Calculated properties

PBEsol gives the (11$\bar{2}$0) facet of InS$_{6}$Ti$_{3}$ (R$\bar{3}$) (d$_{slab}$ = 5.8 Å) a density of states within about 0.2 eV of the Fermi level of 0.567 states/eV per atom. LDA gives the (101) facet of CuSb$_{2}$U (P4/nmm) (d$_{slab}$ = 3.9 Å) a density of states within about 0.2 eV of the Fermi level of 2.955 states/eV per atom, a spin polarisation near the Fermi level of 85.01 % and a largest spin moment on one atom of 2.415 μB. LDA gives a thin film exposing the (110) face of MgTiZn$_{2}$ (ca. 9 Å thick, outermost magnesium exchanged for cadmium) a density of states within about 0.2 eV of the Fermi level of 0.721 states/eV per atom. r2SCAN gives the (010) facet of MoTa$_{6}$W$_{5}$ (Immm) (d$_{slab}$ = 20.4 Å) a density of states within about 0.2 eV of the Fermi level of 0.766 states/eV per atom. LDA predicts that a thin film exposing the (001) face of CaPd$_{2}$Sn (~11 Å thick, indexed on the ordered crystal's axes) has a density of states within about 0.2 eV of the Fermi level of 0.395 states/eV per atom. HSE06 predicts that the (110) facet of Ag$_{2}$LaY (Fm$\bar{3}$m) (d$_{slab}$ = 13.0 Å) has a density of states within about 0.2 eV of the Fermi level of 0.738 states/eV per atom. PBEsol gives ClCuI (P$\bar{1}$) a density of states within about 0.2 eV of the Fermi level of 0.542 states/eV per atom, a shear modulus (Hill average) of 8.88 GPa, a Young's modulus (Hill average) of 22.86 GPa, a Poisson's ratio (Hill average) of 0.287, a longitudinal speed of sound in a polycrystal of 2.467 km/s and a transverse speed of sound in a polycrystal of 1.349 km/s. HSE06 predicts that the (010) facet of AlGaInSb$_{3}$ (Amm2) (d$_{slab}$ = 8.7 Å) has a density of states within about 0.2 eV of the Fermi level of 0.244 states/eV per atom. HSE06 predicts that C$_{2}$Y$_{3}$ (P$\bar{3}$m1) has a density of states within about 0.2 eV of the Fermi level of 0.253 states/eV per atom. r2SCAN predicts that the (100) surface of Fe5Pt5Pd2 (C2/m) (12.1 Å film) has a density of states within about 0.2 eV of the Fermi level of 0.694 states/eV per atom, a spin polarisation near the Fermi level of -45.68 % and a largest spin moment on one atom of 3.351 μB. TM gives a (100) film of CrB (about 9 Å thick, with W for the outermost Cr) a density of states within about 0.2 eV of the Fermi level of 0.571 states/eV per atom. r2SCAN predicts that the (10$\bar{1}$0) facet of BaRh$_{2}$Sn (P6$_{3}$/mmc) (d$_{slab}$ = 11.8 Å) has a density of states within about 0.2 eV of the Fermi level of 0.706 states/eV per atom. optPBE-vdW predicts that the (100) facet of Co$_{3}$Mo (Pmmn) (d$_{slab}$ = 4.0 Å) has a density of states within about 0.2 eV of the Fermi level of 1.190 states/eV per atom, a spin polarisation near the Fermi level of -39.59 % and a largest spin moment on one atom of 1.005 μB. PBEsol gives the (11$\bar{2}$0) facet of AuInSb$_{2}$ (P3m1) (d$_{slab}$ = 8.6 Å) a density of states within about 0.2 eV of the Fermi level of 0.125 states/eV per atom. r2SCAN predicts that a thin film exposing the (111) face of Br$_{6}$Fr$_{2}$W (~12 Å thick, indexed on the ordered crystal's axes) has a density of states within about 0.2 eV of the Fermi level of 1.437 states/eV per atom. mBEEF predicts that TiNb2Mo (F-43m) has a density of states within about 0.2 eV of the Fermi level of 1.501 states/eV per atom and a mean Fermi velocity of 4.461 10⁵ m/s. r2SCAN predicts that a thin film exposing the (010) face of Au$_{2}$Y$_{3}$Zn$_{3}$ (~10 Å thick, indexed on the ordered crystal's axes) has a density of states within about 0.2 eV of the Fermi level of 0.776 states/eV per atom. PBEsol predicts that Co$_{2}$Sb$_{2}$Sr (I4/mmm) has a density of states within about 0.2 eV of the Fermi level of 0.580 states/eV per atom, a spin polarisation near the Fermi level of 5.05 %, a shear modulus (Hill average) of 39.36 GPa, a Young's modulus (Hill average) of 101.3 GPa, an elastic constant C11 of 146.8 GPa and an elastic constant C12 of 43.16 GPa. r2SCAN+rVV10 gives the (11-20) surface of CrMo2CN2 (P-6m2) (5.6 Å film) a density of states within about 0.2 eV of the Fermi level of 0.528 states/eV per atom. r2SCAN predicts that the (11-20) surface of PtCu3 (R-3m) (6.6 Å film) (remark: doubtful: the k-mesh, or the interpolation on it, may be too coarse) has a density of states within about 0.2 eV of the Fermi level of 0.474 states/eV per atom. r2SCAN gives the (11$\bar{2}$0) facet of Ga$_{3}$Y$_{2}$Zn (P3m1) (d$_{slab}$ = 6.5 Å) (remark: doubtful) a density of states within about 0.2 eV of the Fermi level of 0.567 states/eV per atom. HSE06 gives the (110) surface of Ca2LaY (P4mm) (7.9 Å film) a density of states within about 0.2 eV of the Fermi level of 0.927 states/eV per atom. LDA gives the (001) facet of Cr$_{4}$S$_{8}$Sn (F$\bar{4}$3m) (d$_{slab}$ = 5.0 Å) a density of states within about 0.2 eV of the Fermi level of 0.552 states/eV per atom, a spin polarisation near the Fermi level of 87.41 % and a largest spin moment on one atom of 2.898 μB. r2SCAN+SOC gives the (010) facet of AlAu$_{4}$ (Cmmm) (d$_{slab}$ = 14.6 Å) a density of states within about 0.2 eV of the Fermi level of 0.355 states/eV per atom. BEEF-vdW gives the (10$\bar{1}$1) facet of CuGe$_{4}$Ni$_{2}$ (R$\bar{3}$m) (d$_{slab}$ = 9.8 Å) a density of states within about 0.2 eV of the Fermi level of 0.337 states/eV per atom. PBEsol predicts that the (001) facet of Al$_{12}$Ru (Im$\bar{3}$) (d$_{slab}$ = 7.5 Å) has a density of states within about 0.2 eV of the Fermi level of 0.418 states/eV per atom. PBEsol gives the (11-20) surface of La5NS4 (R-3m) (6.0 Å film) a density of states within about 0.2 eV of the Fermi level of 0.497 states/eV per atom. r2SCAN-L predicts that Rh4Co (C2/m) has a density of states within about 0.2 eV of the Fermi level of 1.300 states/eV per atom, a spin polarisation near the Fermi level of -5.44 % and a largest spin moment on one atom of 1.758 μB. vdW-DF-C09 predicts that the (110) facet of Al$_{2}$MnPd (P4/mmm) (d$_{slab}$ = 8.0 Å) has a density of states within about 0.2 eV of the Fermi level of 0.550 states/eV per atom, a spin polarisation near the Fermi level of -18.78 % and a largest spin moment on one atom of 3.021 μB. r2SCAN predicts that the (001) facet of HfIn$_{2}$ (I4$_{1}$/amd) (d$_{slab}$ = 13.4 Å) has a density of states within about 0.2 eV of the Fermi level of 0.387 states/eV per atom. mBEEF predicts that a thin film exposing the (001) face of Sc$_{3}$Se (ca. 8 Å thick, outermost scandium exchanged for aluminum) has a density of states within about 0.2 eV of the Fermi level of 0.643 states/eV per atom. SG4 predicts that the (010) facet of Ru$_{6}$V$_{5}$Zn (Cmmm) (d$_{slab}$ = 6.3 Å) has a density of states within about 0.2 eV of the Fermi level of 1.190 states/eV per atom.